Formula & Symmetry & Theory & Result \\
\hline
Y2RhCu2 & C2/m & r²SCAN & nearest-neighbour spacing d(Cu–Cu) 2.49 Å; Rh–Cu nearest-neighbor distance 2.52 Å; Y–Rh nearest-neighbor distance 2.86 Å; Y–Cu nearest-neighbor distance 2.89 Å \\
orthorhombic NiPd & Pmma, orthorhombic & r²SCAN & Ni–Pd nearest-neighbor distance 2.56 Å \\
monoclinic CrBrCl & Cm, monoclinic & r²SCAN+U+rVV10 & Cr–Cl nearest-neighbor distance 2.41 Å; Cr–Br nearest-neighbor distance 2.53 Å \\
monoclinic PtAg$_4$Au & C2/m, monoclinic & r²SCAN & nearest-neighbour spacing d(Ag–Ag) 2.82 Å; Pt–Au nearest-neighbor distance 2.85 Å \\
Mg5Ag6Zn & Immm & r²SCAN & Ag–Zn nearest-neighbor distance 2.74 Å; Mg–Ag nearest-neighbor distance 2.80 Å \\
CoPd6Zn & P4/mmm & r²SCAN & Co–Pd nearest-neighbor distance 2.71 Å; nearest-neighbour spacing d(Pd–Pd) 2.71 Å; Pd–Zn nearest-neighbor distance 2.71 Å \\
monoclinic Ca$_2$LaScS$_4$ & P2/m, monoclinic & r²SCAN & Sc–S nearest-neighbor distance 2.73 Å; Ca–S nearest-neighbor distance 2.76 Å; La–S nearest-neighbor distance 2.86 Å \\
monoclinic Mg$_2$NiGa$_6$ & C2/m, monoclinic & r²SCAN & Ni–Ga nearest-neighbor distance 2.47 Å; Mg–Ga nearest-neighbor distance 2.92 Å \\
Fe15Si & Pm-3m & r²SCAN & nearest-neighbour spacing d(Fe–Fe) 2.47 Å; Fe–Si nearest-neighbor distance 2.47 Å \\
rhombohedral Fr$_4$ZnAs$_2$ & R-3m, rhombohedral & r²SCAN+rVV10 & Zn–As nearest-neighbor distance 2.29 Å; Fr–As nearest-neighbor distance 3.63 Å; Fr–Zn nearest-neighbor distance 3.81 Å \\
monoclinic Pd$_3$SbAs & C2/m, monoclinic & r²SCAN & Pd–As nearest-neighbor distance 2.45 Å; Pd–Sb nearest-neighbor distance 2.70 Å \\
trigonal Rb$_2$PtHgH$_6$ & P-3m1, trigonal & r²SCAN+rVV10 & Pt–H nearest-neighbor distance 1.64 Å; Rb–H nearest-neighbor distance 2.88 Å; Hg–H nearest-neighbor distance 3.24 Å \\
tetragonal Ir$_2$FeAl & P4/mmm, tetragonal & r²SCAN & Ir–Al nearest-neighbor distance 2.59 Å; Ir–Fe nearest-neighbor distance 2.61 Å \\
triclinic C$_{24}$H$_{26}$N$_4$ & P-1, triclinic & r²SCAN+rVV10 & C–H nearest-neighbor distance 1.08 Å; nearest-neighbour spacing d(C–C) 1.21 Å; C–N nearest-neighbor distance 1.34 Å \\
Ag$_{2}$Cl$_{8}$IrNa & P2/m & r²SCAN+rVV10 & Ir–Cl nearest-neighbor distance 2.32 Å; Ag–Cl nearest-neighbor distance 2.51 Å; Na–Cl nearest-neighbor distance 2.72 Å \\
tetragonal VPt$_4$Zn$_3$ & P4/mmm, tetragonal & r²SCAN & Pt–Zn nearest-neighbor distance 2.65 Å; V–Pt nearest-neighbor distance 2.70 Å \\
orthorhombic ZrTi$_5$ & Cmmm, orthorhombic & r²SCAN & nearest-neighbour spacing d(Ti–Ti) 2.86 Å; Zr–Ti nearest-neighbor distance 2.94 Å \\
hexagonal SmAuSn & P6$_3$mc, hexagonal & r²SCAN & Au–Sn nearest-neighbor distance 2.82 Å; Sm–Au nearest-neighbor distance 3.03 Å \\
Mn3GeN & I4/mcm & r²SCAN & Mn–N nearest-neighbor distance 1.99 Å; Mn–Ge nearest-neighbor distance 2.58 Å \\
tetragonal ZrTaAu & P4/nmm, tetragonal & r²SCAN & nearest-neighbour spacing d(Ta–Ta) 2.84 Å; Zr–Au nearest-neighbor distance 2.86 Å \\
Sc6GeS3 & P21/m & r²SCAN & Sc–S nearest-neighbor distance 2.48 Å; Sc–Ge nearest-neighbor distance 2.72 Å \\
tetragonal LaGaAl$_3$ & I4mm, tetragonal & r²SCAN & Ga–Al nearest-neighbor distance 2.54 Å; La–Ga nearest-neighbor distance 3.30 Å \\
monoclinic AgRhSe$_2$ & C2/m, monoclinic & r²SCAN & Rh–Se nearest-neighbor distance 2.48 Å; Ag–Se nearest-neighbor distance 2.54 Å \\
orthorhombic MgNi$_2$Si & Pnma, orthorhombic & r²SCAN & Ni–Si nearest-neighbor distance 2.28 Å; Mg–Si nearest-neighbor distance 2.65 Å \\
tetragonal Y$_2$MnPt$_3$Ga$_4$ & P-4m2, tetragonal & r²SCAN & Pt–Ga nearest-neighbor distance 2.46 Å; Mn–Ga nearest-neighbor distance 2.55 Å; Y–Pt nearest-neighbor distance 3.14 Å \\
monoclinic ordered La$_3$IrSe$_{1.5}$S$_{0.5}$ & C2/m, monoclinic & r²SCAN+rVV10 & La–Ir nearest-neighbor distance 2.81 Å; La–S nearest-neighbor distance 3.00 Å; La–Se nearest-neighbor distance 3.07 Å \\
tetragonal YFe$_2$Si$_2$ & I4/mmm, tetragonal & r²SCAN & nearest-neighbour spacing d(Si–Si) 2.39 Å; Fe–Si nearest-neighbor distance 2.40 Å; Y–Si nearest-neighbor distance 2.98 Å \\
cubic YScF$_6$ & Fm-3m, cubic & r²SCAN & Sc–F nearest-neighbor distance 2.02 Å; Y–F nearest-neighbor distance 2.17 Å \\
triclinic ZrPd$_7$Au$_4$ & P-1, triclinic & r²SCAN & Zr–Pd nearest-neighbor distance 2.75 Å; nearest-neighbour spacing d(Pd–Pd) 2.78 Å; Pd–Au nearest-neighbor distance 2.79 Å \\
Li2ScPaTe4 & P2/m & r²SCAN+rVV10 & Li–Te nearest-neighbor distance 2.93 Å; Sc–Te nearest-neighbor distance 2.97 Å; Pa–Te nearest-neighbor distance 3.08 Å \\
orthorhombic Fe$_2$Si & Cmcm, orthorhombic & r²SCAN & Fe–Si nearest-neighbor distance 2.44 Å \\
chenite (Pb$_4$Cu(SO$_4$)$_2$(OH)$_6$) & - & r²SCAN+U & H–O nearest-neighbor distance 0.97 Å; S–O nearest-neighbor distance 1.48 Å; Cu–O nearest-neighbor distance 1.95 Å; Pb–O nearest-neighbor distance 2.37 Å \\